PET-OMAD-S (machine-learned potential) run on Ti-Mo compound TiMo₄ in Fmmm, (0 1 0) face, 6.8 Å thin film finished: surface energy = 2.8 J/m²
PET-OMat-S (machine-learned potential) run on Pb2CGe in R3m, (11-20) surface, 4.9 Å film finished: surface energy = 0.5 J/m²